Calculated properties

## hydroxylated (-111) face of monoclinic-phase HfO2 bearing 2.3 terminal and 2.3 bridging OH groups per square nanometer, F atom (bonded to S; 2.6 Å above the adsorbate-free surface's top heavy atom) of intact adsorbed SF4, coverage 0.76 per nm²
r2SCAN+rVV10 results
remark: partly dissociated, with a bond stretched by over 18%; at best metastable, as a reacted form is lower
interatomic distance between bonded F and S atoms: 1.60 Å